Calculated properties

With r2SCAN meta-GGA, we obtain for Hf5Sn3Se in P63/mcm a mean imaginary dielectric constant ε₂ due to interband transitions at wavelengths of 800 to 2500 nm of 36.
With r2SCAN meta-GGA, we obtain for Sc2SbSe in Pmmn a mean imaginary dielectric constant ε₂ due to interband transitions at wavelengths of 800 to 2500 nm of 8.2.